Simulation summary

Within DFT-PBEsol, Hf3BN2 (#71) is found to have a formation energy per atom of -1.52 eV per atom. Within DFT-PBEsol, BaSrPb2O6 (#44) (remark: without LO-TO splitting) is found to have a highest Γ-point phonon frequency of 592 1/cm. Pt2Si (#139) was studied in PET-OMAD-S (machine-learned potential), where its frequency of the lowest Γ-point optical mode (negative values denote imaginary frequencies) equals 69.22 1/cm. Within DFT (LDA), Pd2Al (#36) is found to have an average DOS within approximately ±0.2 eV of the Fermi level of 0.324 states/eV per atom. Within DFT-PBEsol, MgSnPAs (#24) is found to have a calculated lowest direct bandgap of 0.863 eV. Within DFT-PBEsol, SrTeSO6 (#146) (remark: doubtful: it includes the strain energy of another functional's geometry) is found to have a formation energy per atom of -1.33 eV per atom. Within AM05, TiTaZrAl5 (P4/mmm) is found to have a volume per atom of 16.5 Å³/atom. LaCo2GeP (#107) was studied in PBEsol+DMFT, where its largest persistent d-electron local moment in the paramagnet equals 0.431 μB, its largest unscreened (instantaneous) d-shell local moment equals 1.432 μB and its effective mass enhancement equals 1.762. Within DFT-PBEsol, NbNiSn (#216) is found to have a θD from elastic constants of 367.2 K. Within HSEsol, Cu2ZnGeTe4 (#121) is found to have a volume per atom of 26.5 Å³/atom. Si3Sn (#139) was studied in DFT-PBEsol, where its resistivity–mean free path product in the basal plane equals 3.960 10⁻¹⁶ Ω m² and its (ρλ)_c equals 4.944 10⁻¹⁶ Ω m². Within HISS, CdPb3S2Se2 (#25) is found to have a calculated lowest direct bandgap of 0.795 eV. Within DFT-r2SCAN, Fe7Pd (#229) is found to have a volume per atom of 12.3 Å³/atom. Ga2Al3Sb5 (Cm) was studied in DFT (LDA), where its calculated lowest direct bandgap equals 0.718 eV. InGaPAs (Pm) was studied in DFT-PBEsol, where its frequency of the lowest Γ-point optical mode (negative values denote imaginary frequencies) equals 45.37 1/cm. Within DFT-PBEsol, Mg6NPAs2 (#225) (remark: without LO-TO splitting) is found to have a highest Γ-point phonon frequency of 564 1/cm. Within DFT-HSE06, ZnHfPtPd (#216) is found to have an average DOS within approximately ±0.2 eV of the Fermi level of 0.414 states/eV per atom and a ⟨vF⟩ of 7.188 10⁵ m/s. Within DFT-PBEsol, CdZn2STe2 (#119) (under uniaxial strain of -3% in the [001] direction) (remark: without LO-TO splitting) is found to have a highest Γ-point phonon frequency of 251 1/cm. Within MS-PBEl, V3WSi2C2 (P3m1) is found to have a formation energy per atom of -0.37 eV per atom. Within DFT-r2SCAN, Sr2Mg2Au2SiGe3 (#5) is found to have a volume per atom of 21.4 Å³/atom. SrY2O4 (#63) was studied in DFT-PBEsol (remark: doubtful), where its directionally averaged hole effective mass (harmonic mean) equals 1.391 m_e. Zr5Zn (#189) was studied in DFT-HSE06, where its frequency of the lowest Γ-point optical mode (negative values denote imaginary frequencies) equals 65.40 1/cm. CaCu2SiS4 (I-42m) (+1.6% uniaxial strain along [100], other dimensions held) was studied in DFT-r2SCAN, where its energy relative to the unstrained structure equals 1.754 meV/atom and its stress along the uniaxial loading direction (positive for tension) equals 1.767 GPa. InGeBi (#8) was studied in PET-MAD-S 1.6 (machine-learned potential) (remark: doubtful: it relaxed to a cell whose proportions differ from the given one's by over 8%), where its maximum phonon frequency at Γ (simulation cell) equals 107.3 1/cm. KFe2IO6 (#146) was studied in SevenNet-0 (machine-learned potential), where its volume per atom equals 13.3 Å³/atom. Within DFT-HSE06, Hf2V3Cu (#166) (same cell size and shape as Hf2V3Pt) is found to have a calculated energy gap of 0.00 eV. Within MACE-MPA-0 (machine-learned potential), L12-ordered CrPt3 is found to have a frequency of the lowest Γ-point optical mode (negative values denote imaginary frequencies) of 115.0 1/cm. ZrSe3 (#11) ((001)-plane biaxial strain: -3%) was studied in HSE03+SOC, where its calculated energy gap equals 0.30 eV. Experiment gives unstrained ZrSe3 (ZrSe3 type, P21/m) an optical gap of 1.25 eV. BaSe2S (#9) was studied in DFT-PBEsol, where its formation energy per atom equals -0.99 eV per atom. Within DFT (LDA), TaSnSe2 (#187) (under uniaxial strain of -2.25% in the [1-100] direction) is found to have an average DOS within approximately ±0.2 eV of the Fermi level of 0.409 states/eV per atom and a ⟨vF⟩ of 5.101 10⁵ m/s. TaW4Mo (#35) was studied in vdW-DF, where its average DOS within approximately ±0.2 eV of the Fermi level equals 0.430 states/eV per atom. Within DFT-HSE06, PbCdSnS3 (P3m1) (-0.75% biaxial strain in the (0001) plane) is found to have a frequency of the lowest Γ-point optical mode (negative values denote imaginary frequencies) of 43.41 1/cm.